CuAlGeSiP4 [#82]; DFT-r2SCAN; formation energy per atom -0.33 eV atom⁻¹
BeZnGe2As4 [#7]; DFT-r2SCAN; formation energy per atom -0.22 eV atom⁻¹
Sr8MgFe4WO20 [P4/n]; r2SCAN+U; formation energy per atom -2.58 eV atom⁻¹
LaNiSi [#109]; DFT-r2SCAN; formation energy per atom -0.73 eV atom⁻¹
Sr2CuScO3Se [#129]; DFT-r2SCAN; formation energy per atom -2.69 eV atom⁻¹
Ru7IrB16 [Pmm2]; DFT-r2SCAN; formation energy per atom -0.29 eV atom⁻¹
Mg3BeB16 [#6]; r2SCAN+rVV10; formation energy per atom -0.08 eV atom⁻¹
Na2Si3O7 [Cmc21]; DFT-r2SCAN; formation energy per atom -2.79 eV atom⁻¹
La2ScTiGe2 [#71]; DFT-r2SCAN; formation energy per atom -0.76 eV atom⁻¹
NbPtAl [#189]; DFT-r2SCAN; formation energy per atom -0.72 eV atom⁻¹
Ag2GeBr4 [Cm]; DFT-HSE06; formation energy per atom -0.49 eV atom⁻¹
NdWN3 [#161]; MS2; formation energy per atom -0.97 eV atom⁻¹